OH-covered amorphous SiO2 (4.1 nm⁻²), etch step (*O)3Si(OH) + HF(g) → (*O)2SiF(OH) + *OH (HF breaking the Si-O back bond), initial first coordination shell of one Si: four O neighbors at 1.60, 1.63, 1.64, 1.64 Å, in-plane cell area 1.45 nm²
functional: ωB97M-V//r2SCAN+rVV10 with a CCSD(T) cluster correction
remark: r2SCAN+rVV10 missed its lab check on barriers; a higher saddle may lie on the way; one patch of a glass that a learned potential made; one site of one small amorphous model; the surface is metastable, as it has a lower form
activation barrier (from the adsorbed state): 1.46 eV
transition-state energy (relative to the separated reactants): 0.89 eV
reverse barrier: 1.98 eV

amorphous sp²-BN, reaction B-N + NH3 → B-NH2 + H-N of one molecule with one B-N bond, arithmetic mean across 3 typical bonds
functional: r2SCAN+rVV10
remark: barely checked against measurements; the glass is a bond-switching model; probably about 0.2 eV too low, to judge by coupled cluster on molecules; at some sites the attacked bond doesn't fully break; at some sites it includes the molecule's move from another atom, where it may react more easily; at some sites the molecule is no longer intact at the start
activation barrier (from the molecule's lowest state beside the bond): 1.94 eV